First-principles data

bare Pt(110) following chlorine adsorption, 13.8 × 10¹⁴ cm⁻² Cl added, cell area 0.87 nm² by r2SCAN+rVV10 (remark: a rebuilt layer, which a real surface needn't reach; from a provisional projection; its electronic state is in doubt; r2SCAN+rVV10's magnetism here may be an artefact) => mean ICOHP of the intact back bonds to Pt before the modification (surface Pt bonded to 1 Cl of the added atoms) -1.16 eV, mean ICOHP of the intact back bonds to Pt after the modification (surface Pt bonded to 1 Cl of the added atoms) -1.11 eV